Simulation summary

α-cristobalite SiO₂(101) with a single-silanol density of 4.9 nm⁻², band of the O-H stretch of hydrogen-bonded OH bonded to Hf (one mode per cell) at the reacting site after the step O-Hf(C5H5)2Cl* + H2O → O-Hf(C5H5)2(OH)* + HCl (earlier: HfCp2Cl2 binds at O-H and loses Cl as HCl), 1.6 nm² surface cell by DFT-PBEsol (remark: such values missed their lab check in r2SCAN+rVV10; another conformer than in r2SCAN+rVV10; the product may have lower forms) -> harmonic wavenumber 3546 cm-1